Calculated properties

When bis(1-dimethylamino-2-propoxo)copper adsorbed on a full inhibitor layer of (dimethylamino)trimethylsilane (bound by SiMe3(NMe2) + H* → SiC3H9* + C2H7N; 2.8 per nm²), less one molecule per cell, on OH-terminated amorphous SiO2 (4.1 OH nm⁻²) (1.45 nm² supercell) is calculated with ωB97M-V//r²SCAN+rVV10 (remark: not checked against measurements; one patch of a glass that a learned potential made; the slab has a lower form), the molecular adsorption energy (negative if bound) is -1.25 eV.

We ran r²SCAN+rVV10 on bis(acetylacetonato)dioxomolybdenum adsorbed on a full inhibitor layer of bis(dimethylamino)dimethylsilane (bound by SiMe2(NMe2)2 → SiC4H12N* + C2H6N*; 1.3 per nm²), less one molecule per cell, on clean W(110) (1.48 nm² supercell) (remark: not checked against measurements) and found that its molecular adsorption energy (negative if bound) is -6.12 eV.

When GaCl3 adsorbed on a full inhibitor layer of butanethiol (bound by BuSH → C4H9S* + ½ H2; 5.6 per nm²) on bare TiN(100) (1.78 nm² cell) is calculated with r²SCAN+rVV10 (remark: not checked against measurements; the reference layer relaxed to a lower form), the molecular adsorption energy (negative if bound) is -0.42 eV.

We ran r²SCAN+rVV10 on tetrakis(dimethylamido)hafnium adsorbed on a full inhibitor layer of phenylphosphonic acid (bound by PhPO3H2 + OH* → PC6H5O3* + H* + H2O; 3.3 per nm²) on OH-terminated amorphous HfO2 (6.7 OH nm⁻²) (1.19 nm² supercell) (remark: not checked against measurements; one patch of a glass that a learned potential made) and found that its molecular adsorption energy (negative if bound) is -1.02 eV.

We ran rev-vdW-DF2//r²SCAN+rVV10 on HfCl4 adsorbed on a full inhibitor layer of benzoic acid (bound by PhCOOH → C7H5O2* + ½ H2; 5.4 per nm²) on clean Cu(111) (1.48 nm² supercell) (remark: not checked against measurements) and found that its molecular adsorption energy (negative if bound) is -0.34 eV.

When bis(ethylcyclopentadienyl)ruthenium adsorbed on a full inhibitor layer of aniline (bound by aniline → C6H6N* + ½ H2; 4.0 per nm²) on Ru(0001) + (2×2)-O_hcp at θ = 1/4 (1.76 nm² supercell) is calculated with optB88-vdW//r²SCAN+rVV10 (remark: not checked against measurements), the molecular adsorption energy (negative if bound) is -0.85 eV.